{"compound": "interstitial hydrogen in amorphous InGaZnO4 quenched at 270 K/ps", "system": "total charge -1, r(H–Zn)₁ = 1.67 Å, r(H–Zn)₂ = 1.68 Å, r(H···O) = 2.69 Å to the nearest O", "method": "r²SCAN", "remark": "a learned potential made the glass; this method's wavenumbers just missed their lab check", "highest hydrogen mode frequency, harmonic [cm⁻¹]": 1485, "H Bader charge [e]": -0.42}
{"compound": "HfCo6Ge6", "space_group": "P6/mmm", "system": "r2SCAN-optimized geometry", "method": "r2SCAN + Boltzmann transport with a constant mean free path", "remark": "this method missed its lab check; the bands' parts of the mean Hall coefficient nearly cancel, so unequal scattering could change even its sign; so anisotropic that a polycrystal's value can lie far from the mean", "ordinary Hall coefficient for B ∥ a and ωcτ ≪ 1 at 295 K (RH < 0 for electrons) [×10⁻¹⁰ m³/C]": 0.511, "normal Hall coefficient at 295 K in a weak magnetic field parallel to c (negative for n-type conduction) [×10⁻¹⁰ m³/C]": 4.82, "direction-averaged initial slope dρ_H/dB of the ordinary Hall resistivity at 295 K (negative if electron-like) [×10⁻¹⁰ m³/C]": 1.95}
{"compound": "alpha-arsenic(III) telluride", "system": "Te-site Si, 4i Wyckoff site, 3 As neighbours, mean distance 2.82 Å", "method": "HSE06", "remark": "a lower state may be missing; spin-orbit coupling matters here, and is left out; this method missed its lab check", "(0/2-) thermodynamic transition level above the valence band edge [eV]": 0.30, "(0/2-) thermodynamic transition level below the conduction band edge [eV]": 0.46}
{"compound": "beta-trisilicon tetranitride", "space_group": "P6_3/m", "system": "H-Ge pair (H_i–Ge_Si), 0 charge state, S = 1/2, symmetry close to Cs", "method": "DD-PBE0 on HSE06 geometries", "remark": "this charge is never the stable one", "total spin-up minus spin-down population of the Ge atoms [electrons]": 0.52, "total spin-up minus spin-down population of the H atoms [electrons]": 0.00, "total spin-up minus spin-down population of the N atoms [electrons]": 0.46, "total spin-up minus spin-down population of the Si atoms [electrons]": 0.02}